GaMnNi (I4mm) / DFT (PBEsol) / E_f: -0.16 eV/atom
C40 CrSi2 (P6222) / RPA@r2SCAN / E_f: -0.27 eV/atom; vs measured: formation enthalpy = -80 kJ/mol (298 K)
GaInMg6Sr (P4mm) / HSE06 hybrid DFT / E_f: -0.18 eV/atom
ZrTa2C (P63/mmc) / r2SCAN+SOC / E_f: -0.41 eV/atom
MoTaW (Amm2) / HSE06 hybrid DFT / E_f: -0.12 eV/atom
BiPTl2 (I-42d) / HSE06 hybrid DFT (remark: doubtful: it includes the strain energy of another functional's geometry) / E_f: 0.20 eV/atom
HgMnSeTe (P3m1) / DFT (PBEsol) (remark: not the ground state) / E_f: -0.08 eV/atom
AlGa2In2N5 (R3m) / r2SCAN meta-GGA / E_f: -0.52 eV/atom
AlCu3Ga2 (P4/mmm) / HSE06 hybrid DFT / E_f: -0.07 eV/atom
Ba2Ca3Mg6Sr (C2/m) / r2SCAN meta-GGA / E_f: -0.03 eV/atom
yttrium orthoscandate (P2_1/m) / DFT (PBEsol) / E_f: -3.56 eV/atom
Cu2LaLuO2S2 (P4mm) / DFT (PBEsol) / E_f: -2.07 eV/atom
SrPt4Ag (F-43m) / PET-OMAD-S (machine-learned potential) / E_f: -0.43 eV/atom
Mg2Nb2S7 (C2/m) / WC / E_f: -1.05 eV/atom
AuCdRhZn3 (I4/mmm) / HSE06 hybrid DFT / E_f: -0.30 eV/atom
V4ZnGeC2 (P-6m2) / TM / E_f: -0.51 eV/atom
Cd2HgS4Zn (Cm) / HSE06 hybrid DFT / E_f: -0.68 eV/atom
CuLaS2 (Pmma) / MS0 / E_f: -1.43 eV/atom
C3MoNbTa4 (P3m1) / DFT-LDA / E_f: -0.53 eV/atom
ordered Hf0.25Zr0.75Zn (Im-3m) / DFT (PBEsol) / E_f: -0.28 eV/atom
GaLaPt2Ti (I-4m2) / HSE06 hybrid DFT / E_f: -1.06 eV/atom
Mo2Nb3Pd (P4/mmm) / PET-MAD-S 1.6 (machine-learned potential) / E_f: -0.18 eV/atom
SrPd2Sn2 (I4/mmm) / HSE06 hybrid DFT (remark: doubtful: it includes the strain energy of another functional's geometry) / E_f: -0.80 eV/atom
YHfCu (P4/nmm) / MACE-MPA-0 (machine-learned potential) / E_f: -0.10 eV/atom
BrClFr2K2O (I4mm) / r2SCAN meta-GGA / E_f: -1.72 eV/atom
As4Ge2KRb3 (Cm) / AM05 (remark: doubtful: it includes the strain energy of another functional's geometry) / E_f: -0.45 eV/atom
AlKO4Sn (I-4) / SOGGA11 / E_f: -1.85 eV/atom
HfZr2As4 (I-42d) / mBEEF / E_f: -0.95 eV/atom
Lu6In2O (Fm-3m) / LAK (remark: doubtful: it includes the strain energy of another functional's geometry) / E_f: -0.87 eV/atom
ZrTa5Pt2 (P-4m2) / HSE06 hybrid DFT (remark: doubtful: it includes the strain energy of another functional's geometry) / E_f: -0.53 eV/atom
CoMoNb2 (P4/mmm) / SevenNet-l3i5 (machine-learned potential) / E_f: -0.07 eV/atom
Au3LiY4 (P4/mmm) / LDA+SOC (remark: doubtful: it includes the strain energy of another functional's geometry) / E_f: -0.66 eV/atom